First-principles data

According to WC, ZnPd2Cu in Fm-3m, No. 225 (ε_biax = +0.8% in the (110) plane) has a density of electronic states g(E) within roughly 0.2 eV on either side of the Fermi level of 0.178 states/eV per atom and an average vF of 9.363 10⁵ m/s.
At the DFT (r2SCAN) level, CoPd2In2 in P3m1 shows a density of electronic states g(E) within roughly 0.2 eV on either side of the Fermi level of 0.503 states/eV per atom, a degree of spin polarisation around EF of -25.62 % and a largest on-site spin moment of 1.933 Bohr magnetons.
According to mTASK, A15 V3Ir in Pm-3n (+1.2% biaxial strain in the (111) plane) has a density of electronic states g(E) within roughly 0.2 eV on either side of the Fermi level of 0.411 states/eV per atom.
At the hybrid DFT (HSE06) level, YLuZr in P3m1, No. 156 shows a density of electronic states g(E) within roughly 0.2 eV on either side of the Fermi level of 1.146 states/eV per atom and an average vF of 2.537 10⁵ m/s.
At the HSE12s+SOC level, LaAgZnAl2 in Imm2, No. 44 shows a density of electronic states g(E) within roughly 0.2 eV on either side of the Fermi level of 0.388 states/eV per atom.
At the DFT (r2SCAN) level, YPdAu4 in F-43m, No. 216 shows a density of electronic states g(E) within roughly 0.2 eV on either side of the Fermi level of 0.531 states/eV per atom, a direction-averaged ωp of 4.694 eV and an orientationally averaged ρλ figure of merit of 13.64 10⁻¹⁶ Ω m².
According to SCAN, CaCdGe in P4/nmm, No. 129 (at the lattice parameters of CaMgGe) has a density of electronic states g(E) within roughly 0.2 eV on either side of the Fermi level of 0.181 states/eV per atom.
At the DFT (PBEsol) level, Al4N3As in Pmm2, No. 25 (at the lattice parameters of Ga4N3As) shows a density of electronic states g(E) within roughly 0.2 eV on either side of the Fermi level of 0.103 states/eV per atom.
At the DFT-LDA level, La4RuAu in Cmmm, No. 65 shows a density of electronic states g(E) within roughly 0.2 eV on either side of the Fermi level of 1.154 states/eV per atom.
At the LDA+SOC level, CaYS2 in P6_3/mmc, No. 194 shows a density of electronic states g(E) within roughly 0.2 eV on either side of the Fermi level of 0.355 states/eV per atom.
At the mBEEF level, fluorite-type NiSi2 shows a density of electronic states g(E) within roughly 0.2 eV on either side of the Fermi level of 0.276 states/eV per atom and an average vF of 6.742 10⁵ m/s.
According to DFT (PBEsol), HfTi2N2 in Immm, No. 71 (under an applied pressure of 10 GPa) has a density of electronic states g(E) within roughly 0.2 eV on either side of the Fermi level of 0.383 states/eV per atom.
According to hybrid DFT (HSE06), NbTi2Mo5 in I4/mmm, No. 139 (at the lattice parameters of NbW2Mo5) has a density of electronic states g(E) within roughly 0.2 eV on either side of the Fermi level of 0.969 states/eV per atom.
At the DFT (PBEsol) level, Hf2Ge in I4/mcm (+3% uniaxial strain along [100]) (remark: doubtful) shows a density of electronic states g(E) within roughly 0.2 eV on either side of the Fermi level of 0.373 states/eV per atom.
According to DFT (r2SCAN), Ag5Sn in C2, No. 5 (ε_biax = -1% in the (100) plane) has a density of electronic states g(E) within roughly 0.2 eV on either side of the Fermi level of 0.273 states/eV per atom, a strain energy Es of 1.184 meV atom⁻¹ and an average in-plane stress (tensile positive) of -1.058 GPa.
According to HSE03, InB2NSb2 in Cm, No. 8 (remark: doubtful) has a density of electronic states g(E) within roughly 0.2 eV on either side of the Fermi level of 0.170 states/eV per atom.
At the SOGGA level, ordered Ba0.5Ca0.5Si2 in I-4m2, No. 119 shows a density of electronic states g(E) within roughly 0.2 eV on either side of the Fermi level of 0.284 states/eV per atom.
According to rev-vdW-DF2, Fe2Co3Ge in P-3m1 (-3% uniaxial strain along [0001], other dimensions held) has a density of electronic states g(E) within roughly 0.2 eV on either side of the Fermi level of 0.942 states/eV per atom, a degree of spin polarisation around EF of -60.41 % and a largest on-site spin moment of 2.716 Bohr magnetons.
At the DFT (PBEsol) level, Ir2Ni in P-3m1, No. 164 shows a density of electronic states g(E) within roughly 0.2 eV on either side of the Fermi level of 1.303 states/eV per atom, an average vF of 3.899 10⁵ m/s and a largest on-site spin moment of 0.081 Bohr magnetons.
At the MVS level, Ti4SiC2Sb in P-6m2, No. 187 shows a density of electronic states g(E) within roughly 0.2 eV on either side of the Fermi level of 0.480 states/eV per atom.
At the DFT (PBEsol) level, LaY4Cd in P4/mmm, No. 123 shows a density of electronic states g(E) within roughly 0.2 eV on either side of the Fermi level of 1.436 states/eV per atom, a modulus of rigidity (Hill average) of 23.33 GPa, an E_VRH of 59.24 GPa, a C11 of 75.48 GPa, a C12 of 18.21 GPa and a C13 of 35.78 GPa.
According to mBEEF, Au2In in I4/mmm, No. 139 has a density of electronic states g(E) within roughly 0.2 eV on either side of the Fermi level of 0.308 states/eV per atom and an average vF of 11.66 10⁵ m/s.
According to vdW-DF3-opt1, TiRh7 in Fm-3m, No. 225 has a density of electronic states g(E) within roughly 0.2 eV on either side of the Fermi level of 0.873 states/eV per atom, a modulus of rigidity (Hill average) of 158.8 GPa, an E_VRH of 398.7 GPa, a C11 of 424.6 GPa, a C12 of 195.7 GPa and a C44 of 197.7 GPa.
At the DFT-LDA level, Ru6ZnSi in P4/mmm, No. 123 (at the lattice parameters of Fe6ZnSi) (remark: doubtful: it relaxed to a cell whose proportions differ from the given one's by over 8%) shows a density of electronic states g(E) within roughly 0.2 eV on either side of the Fermi level of 0.883 states/eV per atom.